Calculated properties

| Crystal | Space group | System | Functional | Remark | Result |
|---|---|---|---|---|---|
| cubic IrCo3 | Pm-3m | in the TiCo3 lattice | PBEsol | - | mean nearest-neighbor separation 2.514 angstrom; ⟨d⟩ from the Ir site to its 12 NNs 2.514 angstrom |
| monoclinic MgCdZn4O6 | Cm | sheared by +5.4% between the [001] and [010] axes | PBEsol | - | mean nearest-neighbor separation 1.981 angstrom; shortest Zn–X distance (X in the first shell) 1.937 angstrom; maximum first-shell Zn–neighbour separation r_max 1.998 angstrom |
| rutile-type CoF2 | - | (001)-plane biaxial strain: -3.6%, cell clamped out of plane | r²SCAN | - | mean nearest-neighbor separation 1.936 angstrom; shortest Co–X distance (X in the first shell) 1.936 angstrom; maximum first-shell Co–neighbour separation r_max 2.018 angstrom |
| monoclinic Hg3Bi2S2Cl8 | C2/m | (001)-plane biaxial strain: -3%, cell clamped out of plane | r2SCAN+D3(BJ) | - | mean nearest-neighbor separation 2.576 angstrom; shortest Bi–X distance (X in the first shell) 2.613 angstrom; maximum first-shell Bi–neighbour separation r_max 2.985 angstrom |
| monoclinic ordered Hf0.25Ti0.75Si | P2_1/m | under uniaxial strain of -2.25% in the [100] direction, other dimensions fixed | r²SCAN | - | mean nearest-neighbor separation 2.478 angstrom; shortest Ti–X distance (X in the first shell) 2.540 angstrom; maximum first-shell Ti–neighbour separation r_max 2.801 angstrom |
| cubic LaRh3B | Pm-3m | under uniaxial strain of +2.25% in the [001] direction, other dimensions fixed | PBEsol | - | mean nearest-neighbor separation 2.296 angstrom; shortest B–X distance (X in the first shell) 2.112 angstrom; maximum first-shell B–neighbour separation r_max 2.159 angstrom |
| hexagonal TaB2 | P6_3/mmc | in the WB2 lattice | PBE | - | mean nearest-neighbor separation 1.929 angstrom; ⟨d⟩ from the Ta site to its 10 NNs 2.352 angstrom |
| ReTiMo2Te8 | Pmm2 | +2.25% shear strain between [100] and [010] | rVV10 | - | mean nearest-neighbor separation 2.757 angstrom; shortest Re–X distance (X in the first shell) 2.737 angstrom; maximum first-shell Re–neighbour separation r_max 2.750 angstrom |
| hexagonal BN | P-6m2 | sheared by +2.25% between the [1-100] and [0001] axes | rev-vdW-DF2 | - | mean nearest-neighbor separation 1.450 angstrom; shortest B–X distance (X in the first shell) 1.450 angstrom; maximum first-shell B–neighbour separation r_max 1.450 angstrom |
| tetragonal LuVN2F2 | P-4m2 | - | PBE | doubtful | mean nearest-neighbor separation 1.977 angstrom |
| tetragonal ZrO2 | P4_2/nmc | under uniaxial strain of +3% in the [110] direction, other dimensions fixed | PBEsol | - | mean nearest-neighbor separation 2.088 angstrom; shortest O–X distance (X in the first shell) 2.088 angstrom; maximum first-shell O–neighbour separation r_max 2.088 angstrom |
| orthorhombic RuCo2NiSi8 | Cmmm | (001)-plane biaxial strain: +2%, cell clamped out of plane | PBEsol | - | mean nearest-neighbor separation 2.348 angstrom; shortest Co–X distance (X in the first shell) 2.323 angstrom; maximum first-shell Co–neighbour separation r_max 2.365 angstrom |
| Li2Ga2Se3Te | P3m1 | on the lattice of In2Ga2Se3Te | PBE+D3(BJ) | - | mean nearest-neighbor separation 2.529 angstrom; ⟨d⟩ from the Li site to its 4 NNs 2.567 angstrom |
| orthorhombic FeNiB2 | Pmn2_1 | (001)-plane biaxial strain: +2%, cell clamped out of plane | LDA | - | mean nearest-neighbor separation 1.961 angstrom; shortest B–X distance (X in the first shell) 1.864 angstrom; maximum first-shell B–neighbour separation r_max 2.204 angstrom |
| hexagonal AgZn3 | P-6m2 | (0001)-plane biaxial strain: +3.6%, cell clamped out of plane | PBE | - | mean nearest-neighbor separation 2.771 angstrom; shortest Ag–X distance (X in the first shell) 2.816 angstrom; maximum first-shell Ag–neighbour separation r_max 2.964 angstrom |
| monoclinic H4SnN2F2 | C2/m | sheared by +0.75% between the [001] and [010] axes | r2SCAN+D3(BJ) | - | mean nearest-neighbor separation 1.310 angstrom; shortest Sn–X distance (X in the first shell) 2.021 angstrom; maximum first-shell Sn–neighbour separation r_max 2.151 angstrom |
| tetragonal Ta2Nb2C3 | I4/mmm | in the Cr2Nb2C3 lattice | PBEsol | - | mean nearest-neighbor separation 2.082 angstrom; ⟨d⟩ from the Ta site to its 5 NNs 2.090 angstrom |
| Sc3InAlN5 | R3m | +3.6% biaxial strain in the (0001) plane, other dimensions held | LDA | - | mean nearest-neighbor separation 2.233 angstrom; shortest N–X distance (X in the first shell) 2.180 angstrom; maximum first-shell N–neighbour separation r_max 2.316 angstrom |
| LiGaSSe | - | sheet | PBE | doubtful: the cell's symmetry or starting geometry may have kept it from a lower structure | mean nearest-neighbor separation 2.469 angstrom; vertical height h between the lowest and highest atoms 5.683 angstrom; unit cell dimension a 3.487 angstrom; ⟨d⟩ from the Li site to its 4 NNs 2.654 angstrom |
| monoclinic YScN2 | C2/m | under uniaxial strain of +1.6% in the [100] direction, other dimensions fixed | PBEsol | - | mean nearest-neighbor separation 2.293 angstrom; shortest Y–X distance (X in the first shell) 2.323 angstrom; maximum first-shell Y–neighbour separation r_max 2.431 angstrom |
| rhombohedral ordered In0.5Ga0.5P0.5As0.5 | R3m | in the InAlPAs lattice | PBE | - | mean nearest-neighbor separation 2.498 angstrom; ⟨d⟩ from the Ga site to its 4 NNs 2.478 angstrom |
| hexagonal Cs3NbAl2C3 | P-62m | sheared by +6.75% between the [1-100] and [11-20] axes | PBE | - | mean nearest-neighbor separation 2.503 angstrom; shortest C–X distance (X in the first shell) 2.013 angstrom; maximum first-shell C–neighbour separation r_max 2.134 angstrom |
| NiAs-type IrSn | - | under uniaxial strain of +4.5% in the [1-100] direction, other dimensions fixed | PBE | - | mean nearest-neighbor separation 2.766 angstrom; shortest Sn–X distance (X in the first shell) 2.766 angstrom; maximum first-shell Sn–neighbour separation r_max 2.781 angstrom |
| ordered W0.5Mo0.5Se2 | - | atomically thin sheet, biaxial in-plane strain ε = +3% | PBEsol | - | mean nearest-neighbor separation 2.537 angstrom; vertical height h between the lowest and highest atoms 3.268 angstrom; shortest W–X distance (X in the first shell) 2.535 angstrom; maximum first-shell W–neighbour separation r_max 2.541 angstrom |
| tetragonal NaLaTi2O6 | P4/mmm | under uniaxial strain of +2.4% in the [010] direction, other dimensions fixed | PBEsol | - | mean nearest-neighbor separation 2.056 angstrom; shortest La–X distance (X in the first shell) 2.622 angstrom; maximum first-shell La–neighbour separation r_max 2.815 angstrom |
| monoclinic ordered Sn0.75Ge0.25O | Cm | under uniaxial strain of +2% in the [001] direction, other dimensions fixed | rev-vdW-DF2 | - | mean nearest-neighbor separation 2.148 angstrom; shortest O–X distance (X in the first shell) 2.007 angstrom; maximum first-shell O–neighbour separation r_max 2.281 angstrom |
| 4H-Ag | P63/mmc | +2.4% biaxial strain in the (0001) plane, other dimensions held | PBEsol | - | mean nearest-neighbor separation 2.886 angstrom; shortest Ag–X distance (X in the first shell) 2.886 angstrom; maximum first-shell Ag–neighbour separation r_max 2.940 angstrom |
| orthorhombic MnFeAu2 | Pmmm | in the MnFePt2 lattice | PBEsol | - | mean nearest-neighbor separation 2.652 angstrom; ⟨d⟩ from the Au site to its 12 NNs 2.680 angstrom |
| tetragonal ordered Hf0.5Zr0.5SiO4 | I-4 | in the HfZrTi2O8 lattice | PBEsol | - | mean nearest-neighbor separation 1.785 angstrom; ⟨d⟩ from the Si site to its 4 NNs 1.697 angstrom |
| orthorhombic GaAl2PAs2 | Imm2 | in the InAl2PAs2 lattice | PBE | - | mean nearest-neighbor separation 2.476 angstrom; ⟨d⟩ from the Ga site to its 4 NNs 2.516 angstrom |
| rhombohedral Co3Sn2S2 | R-3m | (10-10)-plane biaxial strain: +4.5%, cell clamped out of plane | PBE | - | mean nearest-neighbor separation 2.344 angstrom; shortest Sn–X distance (X in the first shell) 2.725 angstrom; maximum first-shell Sn–neighbour separation r_max 3.086 angstrom |
| MnFe2Ni9 | P-3m1 | +3% biaxial strain in the (0001) plane, other dimensions held | PBEsol | - | mean nearest-neighbor separation 2.486 angstrom; shortest Ni–X distance (X in the first shell) 2.479 angstrom; maximum first-shell Ni–neighbour separation r_max 2.565 angstrom |